DFT results

| formula | space group | system | experimental value | theory | remark | result |
|---|---|---|---|---|---|---|
| rammelsbergite (NiAs2) | Pnnm, #58 | - | - | revPBE | - | density of electronic states g(E) within roughly 0.2 eV on either side of the Fermi level 0.404 states/eV per atom |
| As4 Ge2 Mg1 Sn1 | Cm, #8 | - | - | PBE | doubtful | density of electronic states g(E) within roughly 0.2 eV on either side of the Fermi level 0.099 states/eV per atom |
| Hf1 N3 W2 | P-3m1, #164 | at 4 GPa | - | SCAN | - | density of electronic states g(E) within roughly 0.2 eV on either side of the Fermi level 0.385 states/eV per atom |
| Cu1 In1 O2 | R3m, #160 | +0.75% uniaxial strain along [11-20] | - | PBEsol | - | density of electronic states g(E) within roughly 0.2 eV on either side of the Fermi level 0.359 states/eV per atom; Fermi-surface average of vF 1.683 10⁵ m/s |
| Co3 Ni1 Si4 | R3, #146 | - | - | LAK | - | density of electronic states g(E) within roughly 0.2 eV on either side of the Fermi level 0.382 states/eV per atom |
| Ag1 Ga1 Re2 | P4/mmm, #123 | - | - | PBE | - | density of electronic states g(E) within roughly 0.2 eV on either side of the Fermi level 0.874 states/eV per atom; Fermi-surface average of vF 4.373 10⁵ m/s |
| Co1 Fe1 Mn2 | Pmmm, #47 | - | - | PBE | - | density of electronic states g(E) within roughly 0.2 eV on either side of the Fermi level 1.258 states/eV per atom; Fermi-surface average of vF 2.254 10⁵ m/s; electron spin polarization in an energy window around EF 43.06 %; largest atomic spin magnetic moment 2.261 Bohr magnetons |
| Al2 Pt1 Rh1 | P4/mmm, #123 | -2.25% biaxial strain in the (001) plane | - | PBEsol | - | density of electronic states g(E) within roughly 0.2 eV on either side of the Fermi level 0.547 states/eV per atom; Fermi-surface average of vF 4.659 10⁵ m/s; strain energy Es 11.60 meV atom⁻¹; average in-plane stress (σxx + σyy)/2 (tensile > 0) -0.993 GPa |
| MgAl2 | Fd-3m | - | - | LDA | - | density of electronic states g(E) within roughly 0.2 eV on either side of the Fermi level 0.349 states/eV per atom |
| Ge1 Pd1 Pt1 Si1 | Pm, #6 | at 7.5 GPa | - | LDA | - | density of electronic states g(E) within roughly 0.2 eV on either side of the Fermi level 0.263 states/eV per atom |
| Ga4 Ni3 Pt1 | R3, #146 | - | - | LDA | - | density of electronic states g(E) within roughly 0.2 eV on either side of the Fermi level 0.326 states/eV per atom |
| Zr3Fe4Sb2 | P-62m | at 6 GPa | - | LAK | - | density of electronic states g(E) within roughly 0.2 eV on either side of the Fermi level 0.720 states/eV per atom |
| γ-Fe | - | - | Young's modulus 120 GPa (austenite (fcc), 1185 K, dynamic technique), C44 77 GPa (fcc, 1428 K); Fe (α, Im-3m): shear modulus 82 GPa (293 K) | PBE | not the ground state | density of electronic states g(E) within roughly 0.2 eV on either side of the Fermi level 1.490 states/eV per atom; Fermi-surface average of vF 3.716 10⁵ m/s; electron spin polarization in an energy window around EF 18.84 %; G_VRH 137.8 GPa; E_VRH 337.6 GPa; elastic stiffness constant C44 179.4 GPa |
| As1 Br1 Hg2 | R3m, #160 | on the lattice of Hg2AsCl | - | RPBE | - | density of electronic states g(E) within roughly 0.2 eV on either side of the Fermi level 0.104 states/eV per atom |
| Si5C4Ge | Imm2 | -0.75% biaxial strain in the (001) plane | - | LDA | - | density of electronic states g(E) within roughly 0.2 eV on either side of the Fermi level 0.085 states/eV per atom |
| SnZrReSe6 | P3m1 | - | - | PBE | - | density of electronic states g(E) within roughly 0.2 eV on either side of the Fermi level 0.365 states/eV per atom; electron spin polarization in an energy window around EF 40.51 %; largest atomic spin magnetic moment 1.092 Bohr magnetons |
| V4CrN5 | I4/m | on the lattice of Ti4CrN5 | - | PBEsol | - | density of electronic states g(E) within roughly 0.2 eV on either side of the Fermi level 0.780 states/eV per atom; electron spin polarization in an energy window around EF -31.60 %; largest atomic spin magnetic moment 2.105 Bohr magnetons |
| Be | P6_3/mmc, #194 | +1.6% biaxial strain in the (0001) plane, other dimensions held | - | AM05 | - | density of electronic states g(E) within roughly 0.2 eV on either side of the Fermi level 0.068 states/eV per atom; strain energy Es 4.524 meV atom⁻¹; average in-plane stress (σxx + σyy)/2 (tensile > 0) 5.729 GPa |
| La1 Ni1 Si1 | I4_1md, #109 | -3% biaxial strain in the (001) plane, other dimensions held | - | LDA | - | density of electronic states g(E) within roughly 0.2 eV on either side of the Fermi level 0.717 states/eV per atom; strain energy Es 27.32 meV atom⁻¹; average in-plane stress (σxx + σyy)/2 (tensile > 0) -8.125 GPa |
| Ag3 Al1 | Pm-3m, #221 | - | - | LDA | - | density of electronic states g(E) within roughly 0.2 eV on either side of the Fermi level 0.304 states/eV per atom; Fermi-surface average of vF 11.78 10⁵ m/s |
| Ba1 Cd2 O4 Zn1 | P4/mmm, #123 | - | - | PBE | - | density of electronic states g(E) within roughly 0.2 eV on either side of the Fermi level 0.102 states/eV per atom |
| Au1 Co1 La1 Nb1 | Amm2, #38 | - | - | r2SCAN | - | density of electronic states g(E) within roughly 0.2 eV on either side of the Fermi level 0.779 states/eV per atom; Fermi-surface average of vF 3.309 10⁵ m/s |
| rock-salt ScN | Fm-3m | - | - | LDA | - | density of electronic states g(E) within roughly 0.2 eV on either side of the Fermi level 0.034 states/eV per atom; G_VRH 176.7 GPa; E_VRH 420.9 GPa; elastic stiffness constant C11 465.1 GPa; elastic stiffness constant C12 107.9 GPa; elastic stiffness constant C44 175.5 GPa |
| hcp Ti | - | +1.6% biaxial strain in the (0001) plane | - | PBE | - | density of electronic states g(E) within roughly 0.2 eV on either side of the Fermi level 1.094 states/eV per atom; strain energy Es 3.513 meV atom⁻¹; average in-plane stress (σxx + σyy)/2 (tensile > 0) 3.080 GPa |